First-principles data

Task: estimate the PBEsol ΔSCF on r²SCAN+rVV10 geometries result for a C atom (bonded to 3 H and C; one of 3 alike) of intact adsorbed NEt3 on bare Ru(0001) (coverage 0.99 per nm²) (remark: not checked against measurements; the hole is probably overscreened in this small cell; a charge-transfer final state, so the main line may lie higher).
Answer: core-level C 1s binding-energy shift (relative to C bonded to 3 H and C in gaseous NEt3, after adding the adsorbate-free surface's work function) 0.25 eV

Q: What does r²SCAN ΔSCF on r²SCAN+rVV10 geometries give for a C atom (in C3H9AlNO; bonded to H, O and 2 C) of the adsorbed product of the step O-AlMe(OiPr)* + NH3 → O-Al(NH2)(OiPr)* + CH4 (earlier: AlMe2(OiPr) monomer binds at O-H and loses Me as CH4) on α-cristobalite SiO2(101) with 4.9 single silanols per nm² (coverage 0.61 per nm²) (remark: not checked against measurements; the product may have lower forms)?
A: The carbon 1s core-electron binding energy shift (ΔCEBE) relative to C bonded to H, O and 2 C in gaseous (CH3)2AlOCH(CH3)2 is 0.06 eV, the initial-state part of the C 1s shift (relative to C bonded to H, O and 2 C in gaseous AlMe2(OiPr)) is 0.60 eV and the final-state (screening) part of the C 1s shift (relative to C bonded to H, O and 2 C in gaseous AlMe2(OiPr)) is -0.54 eV.